Calculated properties

Within PBEsol, MgZn3S2Se2 (space group Pm) is found to have a highest zone-center phonon frequency of the computed cell of 366.3 cm⁻¹. Within SevenNet-0 (machine-learned potential), CsKRb2Br4F4 (space group Amm2) is found to have a highest zone-center phonon frequency of the computed cell of 299.5 cm⁻¹ and an energy of mixing ΔE_mix (reference states: CsRbBr2F2 and KRbBr2F2, both in space group I4mm) of 5.714 meV atom⁻¹.